Calculated properties

## CH2C(O)CHC(CH2)O* + O* → CH2C(O)CHC(CH)O* + OH* step on the (321) surface of Mo
r2SCAN+rVV10//rev-vdW-DF2 results
remark: the same calculation in rev-vdW-DF2 missed its lab check
E_act vs. separately adsorbed reactants: 1.30 eV